At the vdW-DF-C09 level, Mo₂IrAl₉ intermetallic (P312) shows a density of states within about 0.4 eV of the Fermi level of 0.331 states/eV per atom.
Experimentally, Ga2S3 (γ, F-43m) has a static permittivity of 7.5 (298 K, infrared reflectivity). At the PBEsol level, hexagonal digallium trisulfide (P6₁) shows a static permittivity of 10.4.
According to r²SCAN+rVV10, barium silver phosphide (BaAg₂P₄) (Fddd) has a volume of 22.5 Å³ per atom.
At the r2SCAN level, HfZr2Al (P4/mmm) shows a resistivity times mean free path, ρλ (along c) of 16.51 10⁻¹⁶ Ω m².
According to PBEsol, Ca1 O6 Pb1 Sn1 Sr1 (Pc) (remark: doubtful) has a hole mass (harmonic mean over directions) of 3.169 m_e.
According to r2SCAN, Ti₆CuSn₂ intermetallic (P-62m) has an energy of formation of -0.25 eV per atom.
At the BLYP level, C1 Si1 Ta2 (Pmn2₁) shows a density of states within about 0.2 eV of the Fermi level of 0.331 states/eV per atom.
At the HSE06 level, silver zinc gallium selenide (AgZn₂GaSe₄) (I-42m) ([110] axis strained uniaxially by -1.2%) shows a lowest optical phonon at the zone centre (negative if imaginary) of 48.57 cm⁻¹.
According to r²SCAN+D3(BJ), monoclinic NO2 (P21/c) (at 2 GPa) has a calculated smallest direct gap of 2.911 eV.
At the PBEsol level, SrCuSeF (P4/nmm) (-1% uniaxial strain along [110]) (remark: without LO-TO splitting) shows a top optical phonon of 308 cm⁻¹.
According to r²SCAN+SOC, LaAuNiZn intermetallic (R3m) has a density of states within about 0.2 eV of the Fermi level of 0.550 states/eV per atom and a mean Fermi velocity of 4.760 10⁵ m/s.
At the PBEsol level, B2 C1 S1 (I-42d) shows a hole mass (harmonic mean over directions) of 0.334 m_e, a shear modulus (Hill average) of 218.3 GPa, a Young's modulus (Hill average) of 493.2 GPa, an elastic constant C11 of 460.9 GPa and an elastic constant C12 of 83.66 GPa.
According to PBEsol, As1 Ga5 N2 P2 (Imm2) (remark: doubtful) has a hole mass (harmonic mean over directions) of 0.170 m_e.
At the LDA level, Sc4Hf2AlInC2 (I4/mmm) shows a calculated band gap of 0.00 eV.
At the PBEsol level, Ti6As (P-31m) shows a calculated band gap of 0.00 eV.
At the HSE06 level, HfTi2PtAu2Al3 (Amm2) shows a volume of 16.9 Å³ per atom.
According to LDA, TaNbPt₂Pd₈ intermetallic (C2/m) ([100] axis strained uniaxially by +3%) has a density of states within about 0.4 eV of the Fermi level of 0.661 states/eV per atom.
At the r2SCAN level, silver indium iodide (AgInI₄) (I-4) (pressure: 3 GPa) (remark: without LO-TO splitting) shows a top optical phonon of 188 cm⁻¹.
At the PET-OMAD-S (machine-learned potential) level, WCo₂Al₃ intermetallic (P4/mmm) shows a shear modulus (Hill average) of 91.44 GPa, a Young's modulus (Hill average) of 235.9 GPa, an elastic constant C11 of 319.7 GPa, an elastic constant C12 of 109.8 GPa, an elastic constant C13 of 158.7 GPa and an elastic constant C33 of 207.3 GPa.
At the PBEsol+DMFT level, Ge2 Nb1 Si2 Ta1 (C2/m) shows a calculated band gap of 0.00 eV.
According to r²SCAN+rVV10, As1 Cl1 Te1 (P6₃mc) has a calculated smallest direct gap of 1.401 eV.
According to PBEsol, NbRuIrCo (Pmmm) (at 4.5 GPa) (remark: without LO-TO splitting) has a top optical phonon of 221 cm⁻¹.
According to r2SCAN, Ba4 C2 Cu1 Li1 O10 (I-42m) has a volume of 14.1 Å³ per atom.
At the r²SCAN-L level, Co1 Fe2 Ni1 P4 Pd4 (I-42m) shows a volume of 12.8 Å³ per atom.